Simulation summary

Q: What does optB88-vdW//rev-vdW-DF2 give for SiBr2I2 adsorbed on Si-terminated tetragonal MoSi2(112) (remark: the same calculation in rev-vdW-DF2 missed its lab check; an adsorbate has partly split)?
A: The ΔE$_{ads}$ (negative for stable adsorption) is -1.95 eV and the E$_{f}$ (vs. HBr(g), SiH$_{4}$(g), HI(g), H$_{2}$(g)) is -4.85 eV.